Crystal, Space group, System, Method, Remark, Result
"amorphous Si36N22C28H54 (SiCN:H, [H] = 39 at.%)", -, "reaction Si-CH3 + HCl → Si-Cl + CH4 of one molecule with one Si-CH3 bond, attack on Si bonded to 2 N and 2 C, cleaving one typical 1.86 Å bond to C that carries 3 H and 1 Si, at 110°, 110° and 113° to that bond", transition-state theory on r2SCAN+rVV10, not checked against measurements; the glass is a bond-switching model; may be several orders of magnitude too high; the highest of 2 saddles; a higher saddle may lie on the way; no tunnelling or back reaction, "log10 of the rate constant in s⁻¹ from the pre-reaction complex at 25 °C -10.7; log10 of the rate in s⁻¹, normalized per bond, at the equilibrium gas loading for 1 bar and 25 °C -14.5"
PH3 adsorbed on Ru(0001) bearing a monolayer H overlayer in fcc hollows, -, molecularly adsorbed at 0.99 per nm², r2SCAN+rVV10, not checked against measurements, adsorbate binding energy Eb (more negative = stronger binding) -0.64 eV
gaseous SiH3(iPr), -, name: isopropylsilane, ωB97X-D3(BJ), -, charge on the Si atom from Hirshfeld population analysis (HPA) 0.29 e; Hirshfeld atomic charge of each terminal H bound to the Si centre -0.08 e; Hirshfeld charge of the iPr ligand -0.05 e
a 2-atom Ti cluster on α-cristobalite SiO2(101) with 4.9 single silanols per nm², -, lowest flat-lying form, r2SCAN+rVV10, may include a change of the surface itself; an atom lies within the surface; the flat form isn't level, "minimum Ti-Ti interatomic distance in the cluster 2.40 Å; closest contact with a surface O atom 2.02 Å; total Bader charge of the cluster 2.14 e; net Hirshfeld spin moment of the cluster 1.7 μ_B; binding energy of the cluster to the surface, relative to the free cluster in the same frozen geometry (positive if bound) 3.12 eV"
one Mo atom on free-standing monolayer 1H-MoSe2 with a vacancy of one Mo and all its six Se neighbours, -, at the transition state for passing through, r2SCAN+rVV10, -, out-of-plane distance from the centre plane of the sheet 0.36 Å; Bader partial charge of molybdenum 0.59 e; Hirshfeld spin moment of Mo 0.47 μ_B; total magnetic moment 0 μ_B; shortest Mo-Se distance 2.49 Å; shortest Mo-Mo distance 2.51 Å
one Si atom on free-standing graphene with a divacancy, -, -, HSE06-D3(BJ) on r2SCAN+rVV10 geometries, barely checked against measurements, "Eb (most stable site, vs. free atom, positive when bound) 8.46 eV"
bare Pt(111), -, "one impact of a neutral 14.3 eV Xe atom, incident at 45° from the normal, on a line that passes 1.59 Å from Pt at the top and 1.69 Å from Pt at the top, slab at 0 K", r2SCAN molecular dynamics, "not checked against measurements; one trajectory, not a mean", number of broken bonds remaining in the slab 0.00
diffusion of the Ti vacancy along the (011) twin boundary in C54 TiSi2, -, "a shortest, c longest", DFT (PBEsol), not checked against measurements, "migration barrier along [100] 4.08 eV; migration barrier along [01-1] 2.50 eV; lowest-direction migration energy relative to bulk -1.35 eV; migration barrier in the easiest direction minus the bulk's, plus the segregation energy -1.69 eV"
the gas-phase dissociation InCl2(Me-amd) → InCl2 + Me-amd, -, "Me-amd: N,N'-dimethylacetamidinato", PBE0-D3(BJ)//ωB97X-D3(BJ), not checked against measurements, bond dissociation energy (BDE) at 0 K 3.35 eV
MoBr4 adsorbed on Si-terminated t-MoSi2(112), -, -, r2SCAN+rVV10//rev-vdW-DF2, the same calculation in rev-vdW-DF2 missed its lab check on binding energies, harmonic Gibbs free energy of adsorption at 10 Pa and 200 °C -1.59 eV; harmonic Gibbs free energy of adsorption at 10 Pa and 300 °C -1.30 eV; harmonic Gibbs free energy of adsorption at 10 Pa and 400 °C -1.02 eV
TaCp(CO) adsorbed on N-terminated ε-TaN(10-11), -, -, rev-vdW-DF2, -, Bader net charge Q_ads -0.18 e; work function shift on adsorption at 1 adsorbate per 1.12 nm² -0.47 eV; harmonic ν_max of the adsorbate 3155 cm^-1
AlNbRu2, Fm-3m, "orientation-averaged, single crystal, diffuse surface scattering (p = 0)", r2SCAN + a Boltzmann size-effect model, "not checked against measurements; its bulk resistivity comes from a calculation that missed its lab check; it has a gap in HSE06, so may be no metal", electrical resistivity as a 5 nm thin film at 295 K 237 μΩ·cm; electrical resistivity as a 10 nm thin film at 295 K 153 μΩ·cm; electrical resistivity as a 20 nm thin film at 295 K 105 μΩ·cm; electrical resistivity as a 50 nm thin film at 295 K 71.5 μΩ·cm
bare Mo(110) surface, -, "C atom (bonded to 3 C and Ru; C-C 1.41 to 1.50 Å, C-Ru 2.20 Å; one of 2 alike) of intact adsorbed (2,4-dimethylpentadienyl)(ethylcyclopentadienyl)ruthenium, θ = 0.89 nm⁻²", RPBE ΔSCF on r2SCAN+rVV10 geometries, "not checked against measurements; partly dissociated, with a bond stretched by over 18%", "core-level C 1s binding-energy shift (relative to C bonded to 3 C and Ru in gaseous Ru(EtCp)(dmpd), 1.43, 1.43, 1.51 and 2.15 Å from its heavy neighbours, after adding the adsorbate-free surface's work function) -0.84 eV"
amorphous InGaZnO4 of low density (4.75 g/cm³), -, "O atom (bonded to 1 Ga and 2 Zn at 1.86 to 1.94 Å), defect-free, quenched sample 5", DFT (r2SCAN), such values missed their lab check; a learned potential made the glass, ¹⁷O C_Q 3.35 MHz; electric field gradient asymmetry parameter 0.43
Ca3Cu2Al7, R-3m, r2SCAN structure, LAK + Boltzmann transport with a constant mean free path, the same calculation in r2SCAN missed its lab check, "ordinary Hall coefficient for B ∥ a and ωcτ ≪ 1 at 295 K (RH < 0 for electrons) 1.12 ×10⁻¹⁰ m³/C; normal Hall coefficient at 295 K in a weak magnetic field parallel to c (negative for n-type conduction) 2.30 ×10⁻¹⁰ m³/C; ordinary RH at 295 K (low-field limit, directional average, negative if electron-like) 1.51 ×10⁻¹⁰ m³/C"
the aqueous reaction HF + GeF3(SnH3) → GeF4 + SnH4, -, "undissociated molecules at 1 mol/L in pure water, no explicit solvent", PBE0-D3(BJ)/SMD//B3LYP-D4, checked against only a few measurements; the continuum hydrates HF too weakly, free energy of reaction ΔGr (T = 25 °C) 61.5 kJ/mol
amorphous In2O3, -, "O atom (bonded to 3 In; 2.44 Å from the defect) at interstitial H (charge -1; as H on metal; nearest metals In at 1.9 Å, In at 1.9 Å, In at 2.6 Å, In at 2.6 Å and In at 3.8 Å)", DFT (r2SCAN), "not checked against measurements; a learned potential made the glass; usually not the lowest form at this charge; without the cell's charged background, about 0.2 eV higher per unit of positive charge; with the core hole its sign may differ", "O 1s binding energy shift in the initial-state approximation, relative to the O mean in the pristine film -0.31 eV; O 1s binding energy shift in the initial-state approximation, relative to the same atom without the defect -0.35 eV"
interstitial N2 in amorphous In-Zn-O (In:Zn = 1:2), -, "next to a cavity, relaxed structure at charge 0: N2 molecule bound to Zn through one N at 2.39 Å, other N not metal-bound, EF at CBM, vs. N2(g)", DFT (r2SCAN), a learned potential made the glass; not checked against measurements; without dispersion; one site in one model; includes a lasting rearrangement of the glass, formation energy of the defect in the 0 charge state 1.23 eV
gaseous Ti(NH3)⁺, -, "quartet, cation of: amminetitanium", ωB97X-D3(BJ), -, titanium–nitrogen distance 2.261 Å
polar orthorhombic (Pca21) Hf0.5Zr0.5O2, -, "(001) film at +1% biaxial strain, one quasi-random Hf16Zr16O64 cell", r2SCAN+rVV10, -, density (ρ) 8.158 g/cm^3; effective IR-active phonon frequency 299 cm^-1
amorphous In-Ga-Zn oxide (In:Ga:Zn = 1:4:1), -, "O atom (neighbours Ga at 1.83 Å (which has 4 O), Ga at 1.86 Å (3 O), In at 2.21 Å (6 O); 2.3 Å from the defect) at an O vacancy (charge 0; the missing O was bonded to 3 Ga; nearest metals Ga at 1.6 Å, Ga at 1.7 Å, Ga at 2.4 Å, Ga at 2.8 Å and Ga at 3.2 Å)", r2SCAN ΔSCF, not checked against measurements; a learned potential made the glass, "EB(O 1s) − ⟨EB(O 1s, defect-free film)⟩ 0.00 eV"
zinc-blende GaP, F-43m, "Au on Ga's site, net spin 2 μB at charge 0 and 1 μB at charge -1", hybrid DFT (HSE06), "the spin is unsure; from an extrapolated curve; such barriers missed their lab check, and real ones can be far lower", "ΔEb for hole capture, q = -1 (classical, from potential energy curves along the configuration coordinate) 0.32 eV"
bare W(110) surface, -, "intact adsorbed EtOH, θ = 0.88 nm⁻²", r2SCAN on r2SCAN+rVV10 geometries, -, work function after adsorption 3.90 eV
"phosphosilicate glass (P/Si molar ratio 0.125, simulated as Si32P4O74)", -, "reaction P-O + NH3 → P-NH2 + H-O of one molecule with one P-O bond, for one 1.58 Å P–O bond chosen for its low-energy transition state, attacked P coordinated by 4 O, leaving O by 2 P, P–O–P angle 132°", r2SCAN+rVV10, the glass is a bond-switching model, ZPE correction to the reaction energy (from the gas-phase molecule and pristine glass) 0.10 eV
diamond cubic silicon, Fd-3m, "C_{i}, neutral point defects, number density 1·10²⁰ cm⁻³", r2SCAN + T-matrix and Boltzmann transport, "this method missed its lab check; rough, as its electronic state depends on the k-points; rough, as an atom is too loosely held to be harmonic", relative reduction in κph (300 K) 59 %; increase in thermal resistivity at room temperature 8.6 m K/kW
"amorphous mixed oxide of indium, gallium and zinc in the atomic proportions 1:1:4", -, "In atom (bonded to 6 O; 3.82 Å from the defect) at an O vacancy holding one H (charge +1; as H on metal; the missing O was bonded to 1 In and 3 Zn; nearest metals Zn at 1.7 Å, Zn at 1.9 Å, In at 2.2 Å, Zn at 2.5 Å and Ga at 3.6 Å)", HSE06 on r2SCAN geometries, "such values missed their lab check, which had only other elements; a learned potential made the glass", ¹¹⁵In NMR quadrupolar coupling parameter C_Q 93 MHz
"HfO2(001) (monoclinic, hydroxylated, 7.6 bridging OH/nm²)", -, "band of the O-H stretch of hydrogen-bonded OH bonded to two Hf (the higher in wavenumber of 2 such; one mode per cell) at the reacting site after the step O-H* + HfCl4 → O-HfCl3* + HCl, simulation cell of 1.1 nm²", DFT (PBEsol), such values missed their lab check in r2SCAN+rVV10; the product may have lower forms, harmonic wavenumber 3323 cm^-1
initial intermediate in aqueous-phase Y–O bond breaking by HF2⁻ in the YF2(H2O)–OY(OH)2(H2O) cluster model of Y2O3, -, "3 further explicit waters, etchant at 1 mol/L, a path on which the metal first binds the new group; at this point: with the bond whole and a new group other than water on the metal", ωB97M-V/SMD//B3LYP-D4, -, Y–O(leaving group) Wiberg bond index 0.41; IAO partial charge of the central Y 1.46 e; charge of the departing O atom in the intrinsic atomic orbital basis -0.85 e
Y/Nb-substituted SrTiO3 in the perovskite structure (1 Ti-site Y and 1 Ti-site Nb per 4 f.u.), -, "minimum-energy configuration among those sampled, fully optimized, P1 symmetry, a ≤ b ≤ c in pseudocubic notation, monodomain, clamped-cell response at 0 K", r2SCAN+rVV10 with PBEsol's Born charges and ε∞, "this method missed its lab check; the cell is polar, so this may be a frozen ferroelectric's response; omits the quantum motion that keeps real SrTiO3 non-polar", average static dielectric constant 39.3; static dielectric constant along a 36.9; static dielectric tensor component εbb 37.1; static permittivity εc 43.8
In-Zn-O in the amorphous phase (In:Zn at. ratio 1:1), -, "O atom (bonded to 1 In and 3 Zn; 3.25 Å from the defect) at interstitial H (charge +1; as a hydroxyl; nearest metals Zn at 2.5 Å, Zn at 2.5 Å, In at 2.8 Å, In at 2.9 Å and In at 3.1 Å)", DFT (r2SCAN), such values missed their lab check; a learned potential made the glass, ¹⁷O C_Q -1.99 MHz; electric field gradient asymmetry parameter 0.50
the reaction Al(CH3CH(CH2)CH3)2* + Ti(CH3)Cl3* → Al(CH3CH(CH2)CH3)2Cl* + Ti(CH3)Cl2* on Al-terminated γ-TiAl(110), -, -, r2SCAN+rVV10//rev-vdW-DF2, this method puts whole depositions too far uphill; the energy of spin polarization is rev-vdW-DF2's; the slab's lower magnetic state isn't used, energy of reaction with all species adsorbed separately 0.37 eV
cobalt disilicide, Fm-3m, B_{i}, RPBE, not checked against measurements, "formation energy relative to the most stable B site in the extreme Co-rich limit, where a native defect has zero formation energy 1.36 eV; formation energy relative to the most stable B site in the extreme Si-rich limit, where a native defect has zero formation energy 2.27 eV; formation energy above that of the most favorable B site, for chemical potentials at the middle of their allowed range 1.82 eV"